First-principles data

With r²SCAN, initial state alone, we obtain for Rh2SiP2 in P63/mmc (element: Rh) a mean initial-state estimate of the Rh 3d5/2 binding energy of 307.37 eV and a range of the initial-state estimates of Rh 3d5/2 over the sites of 0.00 eV.